Computed values

Ca3Al2O6 (tricalcium aluminate) (space group I4/mmm, tetragonal) / r2SCAN meta-GGA (remark: the crystal is unstable) / energy given off in reacting with ice 0.67 eV per molecule